formula & symmetry & system & theory & average volume per atom [A^3/atom] \\
\hline
Sn2GeSi & Pmm2 & +1% biaxial strain in the (001) plane & GFN1-xTB (tight binding) & 27.8 \\